First-principles data

At the DFT (PBEsol) level, the band of the rock of CH3 bonded to N (mixed with the antisymmetric deformation of CH3 bonded to N; the highest in wavenumber of 3 such; one mode per cell) at the reacting site after the step SiMe3(NMe2) → SiMe3* + NMe2* on bare Si(100), with buckled dimers (p(2×2)) (1.2 nm² cell) (remark: not checked against measurements; the product may have lower forms) shows an IR band intensity per simulation cell (electric field along the surface normal) of 6.1 km/mol.
According to DFT (PBEsol), the band of the bend of OH bonded to B (mixed with the symmetric B-O stretch of OH bonded to B; the 3rd highest in wavenumber of 3 such; one mode per cell) at the reacting site before the step B-O-H* + Hf(NMe2)4 → B-O-Hf(NMe2)3* + HNMe2 (earlier: BCl3 binds at O-H and loses Cl as HCl, then H2O replaces the grafted group's Cl with OH, releasing HCl (twice)) on α-cristobalite SiO₂(101) surface with 4.9 single silanol groups per nm² (1.6 nm² cell) (remark: not checked against measurements; rough, from few k-points) has a sum of the two in-plane components of the infrared intensity per cell of 110 km/mol.